Computed values

| Compound | Space group | Case | Theory | Remark | ²⁹Si isotropic hyperfine coupling constant [MHz] | b(²⁹Si) (A∥ = a + 2b) [MHz] |
|---|---|---|---|---|---|---|
| diamond cubic Si | Fd-3m | interstitial W, charge +1, spin 1/2, about C3v symmetry, nucleus: Si with 4 Si at 2.35 to 2.36 Å, 6.09 Å from the atom with the most spin, mean of 6 alike | r2SCAN on HSE06 geometries | sensitive to the k-mesh; the isotropic part lacks core polarization | -4.62 | -0.67 |
| beta-Si3N4 | P63/m | P on Si's site, charge 0, spin 1/2, about C1 symmetry, nucleus: Si with 4 N at 1.73 Å, 4.9 Å from the atom with the most spin | PBEsol on HSE06 geometries | this charge is never the stable one; the isotropic part lacks core polarization | -43.3 | -1.93 |
| alpha-quartz silicon dioxide | P3₂21, no. 154 | N_O-Ga_Si associate, charge -1, spin 1/2, about C1 symmetry, nucleus: Si with 3 O at 1.62 to 1.63 Å and 1 N at 1.69 Å, 1.69 Å from the atom with the most spin | PBEsol on HSE06 geometries | the isotropic part lacks core polarization | 40.9 | 1.57 |
| sinoite (disilicon dinitride oxide) | - | Va_Si center, charge -1, spin 1/2, about C1 symmetry, nucleus: Si with 1 O at 1.63 Å and 3 N at 1.71 to 1.74 Å, 1.71 Å from the atom with the most spin, the lower in isotropic coupling's size of 2 such | HSE06 | this charge is never the stable one; the isotropic part lacks core polarization | 30.9 | -1.16 |
| 3C-silicon carbide | F4̄3m, no. 216 | B_C center, 3C polytype, charge +1, spin 1, about C3v symmetry, nucleus: Si with 4 C at 1.88 to 1.89 Å, 3.64 Å from the atom with the most spin, mean of 3 alike | DD-PBE0 on HSE06 geometries | the ground state is unsure; the isotropic part lacks core polarization | 3.60 | -0.12 |
| zinc-blende SiGe | F-43m | vacancy of Si, an ordered alloy, charge -3, spin 1/2, about C2v symmetry, nucleus: Si with 4 Ge at 2.41 to 2.47 Å, 2.47 Å from the atom with the most spin, mean of 2 alike | DD-PBE0 on HSE06 geometries | the isotropic part lacks core polarization | -47.0 | -6.56 |